Ti (titanium) (P6/mmm), (101̄1) facet, outermost layer Ti, subsurface Ti and Ti
functional: DFT (r2SCAN)
surface energy σ: 2.2 J m⁻²
observed: Ti (phase not stated): mean surface energy 1.7 J/m² (high temperature, printed temperature unit doubtful)

defect chalcopyrite zinc gallium selenide, zinc-site manganese (Mn_Zn)
functional: r²SCAN with HSE06 band edges
remark: further charges may be stable; Its formation energy is below zero at every Fermi level, so either the crystal takes up this defect in bulk, or a competing phase that would limit it isn't listed
number of singly occupied orbitals in the 0 charge state: 5

delafossite silver aluminate (R3̄m)
functional: DFT (r2SCAN)
first-neighbor distance r(Al–O): 1.92 angstrom
first-neighbor distance r(Ag–O): 2.11 angstrom

wurtzite InP (P63mc), Eu on In's site
functional: r²SCAN+rVV10 with HSE06 band edges
ZPL (h⁺ capture at q = -1): 0.75 eV
relaxation energy for hole capture in charge state -1: 0.10 eV
PL peak position for radiative hole capture by the -1 charge state: 0.65 eV
spectral width of the emission at T = 300 K (h⁺ capture, initial q = -1): 0.17 eV